## monoclinic ZrO2, complex of a H interstitial defect and Al incorporated on the Zr sublattice, charge -1, spin 1/2, about C1 symmetry, nucleus: Zr with 7 O at 2.08 to 2.41 Å, with the most spin
PBEsol on HSE06 geometries results
remark: not checked against measurements; this charge is never the stable one
quadrupole coupling eQVzz/h of ⁹¹Zr: -32.8 MHz